Computed values

Q: What does anisotropic Eliashberg theory in r²SCAN give for Sc3PS2 in Immm?
A: The superconducting transition temperature from anisotropic Eliashberg theory in r2SCAN, including any correction for spin-orbit coupling is 0.2 K.

Q: What does anisotropic Eliashberg theory in r²SCAN give for Sc4Ni2InSi4 in C2/m?
A: The superconducting transition temperature from anisotropic Eliashberg theory in r2SCAN, including any correction for spin-orbit coupling is 0.0 K.

Q: What does anisotropic Eliashberg theory in r²SCAN give for YCoSi2 in Cmcm?
A: The superconducting transition temperature from anisotropic Eliashberg theory in r2SCAN, including any correction for spin-orbit coupling is 1.2 K.

Task: estimate the anisotropic Eliashberg theory in r²SCAN result for Sc2RuZn3 in R-3m.
Answer: superconducting transition temperature from anisotropic Eliashberg theory in r2SCAN, including any correction for spin-orbit coupling 0.5 K

Q: What does anisotropic Eliashberg theory in r²SCAN give for Mg2ZrIn3 in Cmmm?
A: The superconducting transition temperature from anisotropic Eliashberg theory in r2SCAN, including any correction for spin-orbit coupling is 0.0 K.

Q: What does anisotropic Eliashberg theory in r²SCAN give for TiCuAl2 in P4/mmm?
A: The superconducting transition temperature from anisotropic Eliashberg theory in r2SCAN, including any correction for spin-orbit coupling is 0.0 K.

Task: estimate the anisotropic Eliashberg theory in r²SCAN result for ScCu2 in I4/mmm.
Answer: superconducting transition temperature from anisotropic Eliashberg theory in r2SCAN, including any correction for spin-orbit coupling 0.0 K

Task: estimate the anisotropic Eliashberg theory in r²SCAN result for Sc2InS in P6_3/mmc (spin-orbit: if heavy).
Answer: superconducting transition temperature from anisotropic Eliashberg theory in r2SCAN, including any correction for spin-orbit coupling 0.2 K

Q: What does anisotropic Eliashberg theory in r²SCAN give for Ba2CuZn in P6_3/mmc?
A: The superconducting transition temperature from anisotropic Eliashberg theory in r2SCAN, including any correction for spin-orbit coupling is 0.6 K.

Task: estimate the anisotropic Eliashberg theory in r²SCAN result for Y8P3S4 in R-3m (spin-orbit: if heavy).
Answer: superconducting transition temperature from anisotropic Eliashberg theory in r2SCAN, including any correction for spin-orbit coupling 0.0 K

Q: What does anisotropic Eliashberg theory in r²SCAN give for NbV2C2 in R-3m?
A: The superconducting transition temperature from anisotropic Eliashberg theory in r2SCAN, including any correction for spin-orbit coupling is 0.7 K.

Q: What does anisotropic Eliashberg theory in r²SCAN give for Sc4P3Se in Cmmm?
A: The superconducting transition temperature from anisotropic Eliashberg theory in r2SCAN, including any correction for spin-orbit coupling is 0.0 K.

Task: estimate the anisotropic Eliashberg theory in r²SCAN result for Mo5B3 in I4/mcm.
Answer: superconducting transition temperature from anisotropic Eliashberg theory in r2SCAN, including any correction for spin-orbit coupling 6.9 K

Q: What does anisotropic Eliashberg theory in r²SCAN give for La3Pd4Zn4 in Immm?
A: The superconducting transition temperature from anisotropic Eliashberg theory in r2SCAN, including any correction for spin-orbit coupling is 0.6 K.

Q: What does anisotropic Eliashberg theory in r²SCAN give for Y2Rh3In5 in Cmc2_1?
A: The superconducting transition temperature from anisotropic Eliashberg theory in r2SCAN, including any correction for spin-orbit coupling is 0.8 K.

Task: estimate the anisotropic Eliashberg theory in r²SCAN result for Zr2Mo2C3 in C2/m (spin-orbit: if heavy).
Answer: superconducting transition temperature from anisotropic Eliashberg theory in r2SCAN, including any correction for spin-orbit coupling 2.0 K

Q: What does anisotropic Eliashberg theory in r²SCAN give for B20 NiSi in P213?
A: The superconducting transition temperature from anisotropic Eliashberg theory in r2SCAN, including any correction for spin-orbit coupling is 0.0 K.

Task: estimate the anisotropic Eliashberg theory in r²SCAN result for Na3BaGe3 in P6_3/m.
Answer: superconducting transition temperature from anisotropic Eliashberg theory in r2SCAN, including any correction for spin-orbit coupling 1.7 K

Q: What does anisotropic Eliashberg theory in r²SCAN give for Li10BaMg2 in Fmmm?
A: The superconducting transition temperature from anisotropic Eliashberg theory in r2SCAN, including any correction for spin-orbit coupling is 0.2 K.

Task: estimate the anisotropic Eliashberg theory in r²SCAN result for Zr3AlO in Cmcm.
Answer: superconducting transition temperature from anisotropic Eliashberg theory in r2SCAN, including any correction for spin-orbit coupling 0.5 K

Q: What does anisotropic Eliashberg theory in r²SCAN give for Al5Si in Cmmm?
A: The superconducting transition temperature from anisotropic Eliashberg theory in r2SCAN, including any correction for spin-orbit coupling is 4.7 K.

Q: What does anisotropic Eliashberg theory in r²SCAN give for fluorite-type CoSi2 in Fm-3m?
A: The superconducting transition temperature from anisotropic Eliashberg theory in r2SCAN, including any correction for spin-orbit coupling is 0.5 K.

Q: What does anisotropic Eliashberg theory in r²SCAN give for CaGaN in P4/nmm?
A: The superconducting transition temperature from anisotropic Eliashberg theory in r2SCAN, including any correction for spin-orbit coupling is 0.0 K.

Q: What does anisotropic Eliashberg theory in r²SCAN give for Ag4Ga in P21/m (spin-orbit: if heavy)?
A: The superconducting transition temperature from anisotropic Eliashberg theory in r2SCAN, including any correction for spin-orbit coupling is 0.1 K.